Simulation summary

With r²SCAN on HSE06 geometries, we obtain for V_O in alpha-quartz silicon(IV) oxide (P3221) (+1 charge state, S = 1/2, symmetry close to C1) (remark: this charge is never the stable one) a total oxygen spin population of 0.26 electrons and a total silicon spin population of 0.74 electrons.

Calculations on the reaction Ir(acac)3(g) + 9 HCOOH(g) → Ir(s) + 24 CO(g) + 39/2 H2(g) (acac: acetylacetonate) with rev-vdW-DF2 (remark: this method missed its lab check, putting depositions too far uphill) yield an electronic energy change of the reaction, ΔE of 31.05 eV, a ΔrG at 200 °C, pi = 1 bar for every gas of 3.25 eV, a ΔrG at 300 °C, pi = 1 bar for every gas of -1.44 eV and a ΔrG at 400 °C, pi = 1 bar for every gas of -6.15 eV.

Calculations on a Ga atom (bonded to 4 O; 2.76 Å from the defect) at interstitial H (charge +1; as a hydroxyl; nearest metals Ga at 2.2 Å, Ga at 2.3 Å, Ga at 2.6 Å, Ga at 2.8 Å and Ga at 3.4 Å) in amorphous oxide of Ga and Zn in the atomic ratio 2:1 with LAK on r²SCAN geometries (remark: such values missed their lab check; a learned potential made the glass) yield a ⁷¹Ga NMR quadrupolar coupling parameter C_Q of 28.0 MHz.

Calculations on MoO2Cl2 adsorbed on a full inhibitor layer of trichloro(propyl)silane (bound by Si(nPr)Cl3 + H* → SiC3H7Cl2* + HCl; 2.7 per nm²), less one molecule per cell, on a-Al2O3 (7.2 OH/nm²) (simulation cell cross-section 1.11 nm²) with HSE06-D3(BJ)//r²SCAN+rVV10 (remark: not checked against measurements; one patch of a glass that a learned potential made; the slab has a lower form) yield an energy of molecular adsorption, with negative values meaning bound of -1.28 eV.

With r2SCAN meta-GGA, we obtain for a Ga atom (bonded to 4 O; 2.37 Å from the defect) at interstitial H (charge -1; as a hydroxyl; nearest metals Ga at 2.4 Å, Zn at 2.7 Å, In at 2.7 Å, In at 2.9 Å and Ga at 2.9 Å) in amorphous InGaZnO4 of low density (4.75 g/cm³) (remark: such values missed their lab check; a learned potential made the glass; it may ionize in a larger cell; metals trap two of the electrons, and in HSE06 such forms are almost never as stable as charge +1) a ⁷¹Ga NMR quadrupolar coupling parameter C_Q of -13.1 MHz and an EFG asymmetry parameter η of 0.44.

With r²SCAN+rVV10, we obtain for an S vacancy with added 2 F near the interface of amorphous SiO2 on monolayer MoS2 (located in the single layer of MoS2, 1.5 Å off interface #1) (remark: one site in one model; the defect moves or rebonds away from this site; includes a wider rearrangement of the stack; not checked against measurements) a binding energy (positive if bound) relative to 2 free F atoms (Fermi level at mid-gap of monolayer MoS2) of 7.63 eV.

With HSE06 hybrid DFT, we obtain for V_O near the a-Al2O3/bixbyite-In2O3(001) interface (1.9 Å into the amorphous Al2O3 from interface 2, total charge 0, reaction: the O vacancy + H2 → 2 H on its cations) (remark: one path at one site in one model; may include a change elsewhere in the stack; not checked against measurements) a final-state energy, EFS, with the bare neutral site and H2 in the gas phase as the energy zero of -0.80 eV.

Calculations on the gas-phase reaction [InEt]2 → 2 InEt with a collision-limit estimate on r²SCAN-D4//PBE0-D3(BJ) (remark: not checked against measurements) yield a log10 of an upper bound on the high-pressure rate constant in s⁻¹ at 200 °C of 11.5 and a log10 of an upper bound on the high-pressure rate constant in s⁻¹ at 300 °C of 12.6.

Calculations on the gas-phase dissociative ionization e⁻ + SiH(NCO) → SiH⁺ + NCO + 2 e⁻ with r²SCAN-D4//ωB97X-D3(BJ) (remark: not checked against measurements) yield a 0 K thermochemical limit for the reaction of 12.81 eV.

Calculations on As_C in cubic diamond (carbon) (total magnetic moment 0 μB for q = +1 and 1 μB for q = 0) with HSE06 + one-dimensional multiphonon theory (remark: from an extrapolated curve; near or past the s-wave limit, so it only shows fast capture; such values missed their lab check badly, and real capture can be far faster) yield a direct NMP electron capture cross section, 300 K, charge state +1 of 1.7e-13 cm², a direct NMP electron capture cross section, 150 K, charge state +1 of 3e-13 cm², a direct NMP electron capture cross section, 450 K, charge state +1 of 1.3e-13 cm², an electron capture coefficient Cn at 300 K by direct multiphonon capture, initial charge state +1 of 2.8e-06 cm³/s and an apparent activation energy for thermally activated electron capture, from σn(T) near 300 K, capture at charge +1 of -0.02 eV.

With optB88-vdW//r²SCAN+rVV10, we obtain for MoO2Cl2 adsorbed on hydroxylated wurtzite ZnO(0001), with 5.6 bridging OH per nm² (1.08 nm² cell) (remark: not checked against measurements; includes a rearrangement of the surface; the polar slab has an unscreened field) an energy of molecular adsorption, with negative values meaning bound of -3.34 eV.

Calculations on rutile TiO2 ((110) film strained 50% of the way to the lattice of WO2, space group Imma) with r²SCAN+rVV10 (remark: not checked against measurements) yield a normalized projection of the VBM onto O atoms of 0.94, a normalized projection of the VBM onto Ti atoms of 0.06, a Ti-projected weight of the conduction band edge of 0.94 and an O-projected weight of the conduction band edge of 0.06.

Calculations on the P_Si-P_Si associate in β-trisilicon tetranitride (P63/m) (charge 0, Cs symmetry, local vibrational mode: the 3rd highest of 4, in a phonon gap) with HSE06 at r²SCAN's lattice (remark: its lab check passed, but had no case like this) yield a harmonic vibrational wavenumber of 817 1/cm.

With r²SCAN-D4//PBE0-D3(BJ), we obtain for the gas-phase reaction Mo(acac)3 → Mo(acac)2(CH3) + CH3C(O)CHCO (acac: acetylacetonate) (remark: the same calculation in ωB97M-V missed its lab check on main-group barriers; the saddle lies below the separated products; a bond opens before this saddle, over an unknown barrier) a ΔH‡ at 298 K for one step of 237.9 kJ/mol.

Calculations on the gas-phase dissociation nPrSH → CH3CH2CHSH + H (parent molecule: 1-propanethiol) with PBE0-D3(BJ)//ωB97X-D3(BJ) (remark: not checked against measurements) yield a BDE at 0 K of 3.80 eV.

Calculations on tetragonal P42/nmc HfO2 co-doped with Gd on 6.25% of cation sites and F on 3.12% of anion sites (fully relaxed Hf30Gd2O62F2 supercell, one special quasi-random structure) with DFT (PBEsol) (remark: not checked against measurements; the tetragonal cell is distorted, and is tetragonal only on average) yield a min(apc, bpc, cpc) of 5.080 Å, a length of the middle pseudocubic axis of 5.092 Å and a length of the longest pseudocubic cell edge of 5.186 Å.

Calculations on a single C adatom on bare GaN(10-10) with transition-state theory on r²SCAN+rVV10 (remark: this method missed its lab check on barriers; the adatom is metastable, as it's lower once it enters or rearranges the surface; the prefactor is assumed, and may be tenfold off) yield a hopping rate per path in the easiest direction at 25 °C of 3.4e-34 s⁻¹, a hopping rate per path in the easiest direction at 100 °C of 6.7e-25 s⁻¹, a hopping rate per path in the easiest direction at 250 °C of 2.7e-14 s⁻¹ and a hopping rate per path in the easiest direction at 400 °C of 2.1e-08 s⁻¹.

With DFT (PBEsol), we obtain for a 5-atom In cluster on Ru(0001), with a full layer of H in fcc hollows (no reaction with the surface) (remark: the same calculation in r2SCAN+rVV10 missed its lab check; a larger cell may hold a lower, longer shape) an energy of the heaped or upright form less the flat-lying form of 0.42 eV.

With ωB97M-V//ωB97X-D3(BJ), we obtain for ZrH⁻ formation by electron attachment to gas-phase ZrHCl with loss of a neutral chlorine atom (remark: not checked against measurements) a 0 K thermochemical limit for the reaction of 4.51 eV.

Calculations on a Ga atom (bonded to 4 O; 3.53 Å from the defect) at interstitial H (charge -1; as a hydroxyl; nearest metals Zn at 2.6 Å, Zn at 2.6 Å, Ga at 2.6 Å, Ga at 2.6 Å and In at 2.9 Å) in amorphous mixed oxide of indium, gallium and zinc in the atomic proportions 1:1:2 with LAK on r²SCAN geometries (remark: such values missed their lab check; a learned potential made the glass; metals trap two of the electrons, and in HSE06 such forms are almost never as stable as charge +1; includes a lasting rearrangement of the glass) yield a ⁷¹Ga NMR quadrupolar coupling parameter C_Q of -7.0 MHz.

Calculations on the gas-phase protolysis Co(tmeda)Cl2 + CH3OH → Co(tmeda)(CH3O)Cl + HCl (tmeda: tetramethylethylenediamine) with ωB97X-D3(BJ) yield a length of the new cobalt–oxygen bond in the first reaction product of 1.84 Å, a Mayer bond index for the Co-O bond formed in the first product of 0.79, a Hirshfeld charge q(Co) in the first product of 0.28 e, a length of the newly formed H–Cl bond in the second product of 1.28 Å and a Mayer bond order between the newly bonded H and Cl atoms in the second product of 0.99.

With r2SCAN meta-GGA, we obtain for Ni impurity in molybdenum hemicarbide (Pbcn) (rich limits from the elemental reference phases or the onset of spontaneous vacancy formation, neglecting secondary compound phases) (remark: not checked against measurements) a Mo-rich equilibrium activation enthalpy of interstitial diffusion, with its most stable site as the zero of energy of 3.44 eV and a C-rich equilibrium activation enthalpy of interstitial diffusion, with its most stable site as the zero of energy of 3.69 eV.

Calculations on the aqueous cleavage of the Si-O bond of Si(OH)2-O in the ring Si(OH)2O(Si(OH)2O)2 (a cluster model of strained SiO2) by acid hydrolysis with H3O⁺ (1 M etchant, 3 more waters treated explicitly, associative channel) with ωB97M-V/SMD//B3LYP-D4 (remark: this method missed its lab check; probably too high, as the hydronium must stay beside the bond) yield a Gibbs energy ΔG of the post-reactive complex relative to the reactants at infinite separation (25 °C) of 38.3 kJ/mol.

Calculations on a Si dangling bond back-bonded to two Si atoms and one O atom near the interface of a Si(001)/SiO2/La-doped HfO2 stack (0.5 Å into the Si from interface 1, the upper (001) face of Si against SiO2, total charge 0, reaction: Si• + H2 → Si-H + H) with LC-ωPBE (remark: one path at one site in one model; the released atom ends up bonded, not free; may include a change elsewhere in the stack; the same calculation in HSE06 missed its lab check) yield an ETS − EIS of 0.91 eV.

With transition-state theory on HSE06-D3(BJ)//r²SCAN+rVV10, we obtain for tetrakis(dimethylamido)hafnium adsorbed on a full inhibitor layer of acetylacetone (enol) (bound by Hacac + OH* → C5H7O2* + H2O; 2.0 per nm²) on a-TiO2 (4.1 OH/nm²) (surface cell area 1.46 nm², p = 10 Pa) (remark: not checked against measurements; one patch of a glass that a learned potential made; with estimated vibrations) a log10 of the equilibrium fractional coverage by the intact molecule at 250 °C, ignoring reactions of -8.9.

With r2SCAN meta-GGA, we obtain for Si at the symmetric Σ11 (113)[1-10] tilt GB in face-centered cubic Al (dopant on Al site, 1.08 dopant atoms/nm²) a nearest-neighbor Si-Al distance (shortest) of 2.61 Å and a dilation normal to the GB plane relative to the clean GB of -0.02 Å.

Calculations on aqueous [La(C6H5O7)(H2O)6] (tricapped trigonal prismatic, singlet, ligand bound by 3 carboxyl O, protonated at alcohol O; ligand, in any protonation state: citrate) with ωB97M-V/SMD//B3LYP-D4 with no outer waters yield a La charge in Knizia's intrinsic atomic orbital scheme of 1.61 e, an intrinsic atomic orbital charge on the citrate ligand of -2.21 e, a mean IAO charge of the aqua ligands of 0.10 e and a most positive H atomic charge (IAO) of 0.425 e.

Calculations on gaseous SiF(NH2)2 (name: diamidofluorosilicon) with binary-encounter-Bethe (BEB) theory on Hartree-Fock orbitals with an ωB97M-V threshold (remark: not checked against measurements) yield a total electron-impact ionization cross section at 8 eV of 0.0176 Å², a total electron-impact ionization cross section at 10 eV of 0.276 Å², a total electron-impact ionization cross section at 12 eV of 0.565 Å², a total electron-impact ionization cross section at 15 eV of 1.31 Å², a total electron-impact ionization cross section at 20 eV of 2.74 Å² and a total electron-impact ionization cross section at 30 eV of 5.37 Å².

With r²SCAN ΔSCF, we obtain for a Ti atom (bonded to 2 C at 2.08 Å and 3 Al at 2.82 to 3.12 Å; 2.2 Å into the electrode from the electrode's outer plane) in a stack of amorphous HfO2 between Ti3AlC(001) electrodes (remark: atoms' shifts narrowly missed their lab check; one small model of the interface; the stack's own moments are left out) a Ti 2p3/2 XPS peak position in binding energy (EF = 0, calibrated to one measured peak) of 454.04 eV and a Ti 2p chemical shift from the mean binding energy in the electrode interior of -0.19 eV.

Calculations on the Y_Al substitutional defect in an Mo(110)/amorphous Al2O3/Mo(110) metal-insulator-metal stack (2.7 Å from the electrode surface plane at interface 1, coordinated by 4 O, 8.9×10¹³ cm⁻²) with r2SCAN meta-GGA (remark: one site in one model; includes a wider rearrangement of the stack; another form of the defect shifts it differently; only its sign was checked against measurements) yield a shift of the metal/oxide barrier for electrons (positive toward higher effective work function) of 0.33 eV.

Calculations on interstitial N in Ta (Im-3m) (108-site supercell) with r2SCAN meta-GGA (remark: not checked against measurements) yield an E_f(off-center N_Ta) − E_f(this site), with any replaced atom at its bulk chemical potential of 2.80 eV.

With DFT (PBEsol), we obtain for the band of the umbrella of CH3 bonded to Si (3 modes per cell) at the reacting site after the step O-H* + SiMe3(NMe2) → O-SiMe3* + HNMe2 on 4H-SiC(0001) with one Si–OH bond at every outermost Si atom (supercell cross-section 1.0 nm²) (remark: an idealized termination; the product may have lower forms) a harmonic vibrational frequency (intensity-weighted average) of 1206 1/cm.